Calculated properties

Calculations on polar orthorhombic Pca2₁ HfO2 with an O vacancy at the 180° domain wall on (100) (tetragonal order parameter of equal sign on both sides, polar layers in registry, charge q = +2, defect at (0.25, 0.75, 0.25) referred to the nonpolar parent cell, O site (CN 3), 51 Å² of wall per defect, wall moves by O shifting within its tetrahedral cation cage) with PBEsol on r2SCAN+rVV10 geometries (remark: not checked against measurements; depends on the cell's width) yield a total barrier to moving the same area of domain wall with no defect present of 0.321 eV.
Calculations on Si impurity replacing Hf at the 180° DW on (100) in the polar o-phase (Pca2_1) of HfO2 (tetragonal order retained and polar layers in registry across the DW, defect charge 0, site (0, 0, 0) of the nonpolar reference cell, 1 defect/51 Å² of DW, DW propagation by intra-tetrahedral O displacement) with LDA on r2SCAN+rVV10 geometries (remark: not checked against measurements; depends on the cell's width) yield a total barrier to moving the same area of domain wall with no defect present of 0.316 eV.